Computed values

Bi2OSe2 [#72] by r2SCAN meta-GGA (remark: has imaginary modes; without LO-TO splitting) -> ω_max(Γ) 407 cm^-1
C6H7NS [Pc] by r²SCAN+rVV10 (remark: without LO-TO splitting) -> ω_max(Γ) 3174 cm^-1
Mg2CrSbO6 [#11] by r²SCAN+U (remark: has imaginary modes; without LO-TO splitting) -> ω_max(Γ) 751 cm^-1
NbO2I [#62] by r²SCAN+rVV10 (remark: without LO-TO splitting) -> ω_max(Γ) 765 cm^-1
CsMgPO4·6H2O [F-43m] by r2SCAN meta-GGA (remark: has imaginary modes; without LO-TO splitting) -> ω_max(Γ) 3329 cm^-1
RbSbO2 [#15] by r2SCAN meta-GGA (remark: without LO-TO splitting) -> ω_max(Γ) 620 cm^-1
MgHgSe2 [P1] by r²SCAN+rVV10 (remark: without LO-TO splitting) -> ω_max(Γ) 314 cm^-1
SrSn(SO4)2 [#147] by r2SCAN meta-GGA (remark: has imaginary modes; without LO-TO splitting) -> ω_max(Γ) 1185 cm^-1
NiCo2O6 [#64] by r²SCAN+U+rVV10 (remark: has imaginary modes; without LO-TO splitting) -> ω_max(Γ) 650 cm^-1
MnSnF6 [#148] by r²SCAN+U (remark: without LO-TO splitting) -> ω_max(Γ) 597 cm^-1
AgCuF5 [Cmcm] by r²SCAN+rVV10 (remark: has imaginary modes; without LO-TO splitting) -> ω_max(Γ) 543 cm^-1
GaBr2 [#52] by r²SCAN+rVV10 (remark: without LO-TO splitting) -> ω_max(Γ) 283 cm^-1
CsUCl4 [C2/c] by r²SCAN+U (remark: without LO-TO splitting) -> ω_max(Γ) 255 cm^-1
MgV3O6 [#1] by r²SCAN+U (remark: without LO-TO splitting) -> ω_max(Γ) 666 cm^-1
NiU3O10 [#2] by r²SCAN+U (remark: without LO-TO splitting) -> ω_max(Γ) 835 cm^-1
HfSnGe2O7 [#5] by r2SCAN meta-GGA (remark: has imaginary modes; without LO-TO splitting) -> ω_max(Γ) 886 cm^-1